First-principles data

We ran PBEsol on IrCr<sub>5</sub> (space group #123) ((001) in-plane biaxial strain of -3%) and found that its net spin moment is 0.00 μB per atom.
We ran HSE06+D3(BJ) on C<sub>16</sub>H<sub>4</sub>Cl<sub>4</sub>P<sub>4</sub> (space group #2) and found that its theoretical E<sub>gap</sub> is 1.79 eV.
We ran r2SCAN on InAl4As4Sb (space group R3m) (-0.5% biaxial strain in the (0001) plane) and found that its CBM effective mass is 0.11 m_e.
When Al<sub>2</sub>PSb (space group #122) (-0.8% [100] uniaxial strain) is calculated with HSE06 (remark: doubtful), the CBM effective mass is 0.36 m_e.
When Ge2Bi2S5 (space group P-3m1) (-1.2% biaxial strain in the (0001) plane) is calculated with r²SCANh, the optical absorption threshold at 10 per micron is 1.786 eV, the reflectance R at λ = 589 nm is 49.99 %, the index of refraction n for 589 nm light is 5.633, the extinction coefficient at 589 nm is 1.029, the index of refraction n for 193 nm light is 0.826 and the extinction coefficient at 193 nm is 2.109.
When ScSb (space group #194) (starting from the wurtzite structure) is calculated with r²SCAN+D3(BJ)-ATM+SOC, the N(E) within ~0.2 eV of E<sub>F</sub> is 0.091 states/eV per atom and the energy relative to the rock-salt phase is 243.9 meV per atom.
We ran rVV10 on C6H10O3 (space group P32) (at 8 GPa) and found that its theoretical minimum direct band gap is 4.181 eV.
When SiN<sub>2</sub> (space group #205) (uniaxial ε_[001] = +2.4%, ε<sub>⊥</sub> = 0) is calculated with PBEsol, the theoretical E<sub>gap</sub> is 4.90 eV.
We ran MACE-MPA-0 (machine-learned potential) on Rh<sub>2</sub>Ir<sub>3</sub>Cr (space group #38) and found that its average volume per atom is 13.9 Å³/atom.
When In<sub>2</sub>CuAg<sub>2</sub> (space group #12) is calculated with PET-OMat-S (machine-learned potential), the VRH shear modulus G is 15.23 GPa, the Young's modulus (Voigt–Reuss–Hill average) is 42.70 GPa, the ν<sub>H</sub> is 0.402, the polycrystalline longitudinal sound velocity is 3.217 km/s, the aggregate shear-wave velocity V<sub>S</sub> is 1.304 km/s and the Debye temperature from elastic wave velocities is 165.1 K.
We ran r2SCAN on A15 PtV<sub>3</sub> (uniaxial ε_[111] = -3%, ε<sub>⊥</sub> = 0) (remark: doubtful) and found that its total energy per atom referenced to zero strain is 14.41 meV per atom.
We ran r2SCAN on Fe3Si2 (space group R-3m) (-2.25% biaxial strain in the (0001) plane) (remark: doubtful) and found that its total energy per atom referenced to zero strain is 19.01 meV per atom and its average in-plane stress (tensile positive) is -10.62 GPa.
When TaMo2Ni (space group R-3m) is calculated with PET-OMat-S (machine-learned potential), the average volume per atom is 15.5 Å³/atom.
When CuNa<sub>5</sub>O<sub>2</sub>Te (space group #123) is calculated with MACE-MPA-0 (machine-learned potential), the bulk modulus is 32 GPa.
We ran HSE12 on Al<sub>6</sub>Si<sub>5</sub> (space group #167) (in the unit cell of Al<sub>6</sub>Ge<sub>5</sub>) and found that its theoretical E<sub>gap</sub> is 1.12 eV.
We ran HSE06 on CuGeSiP<sub>3</sub> (space group #8) (Cm ordering, 57% unlike pairs) (remark: doubtful: it includes the strain energy of another functional's geometry) and found that its E<sub>f</sub> is -0.13 eV/atom.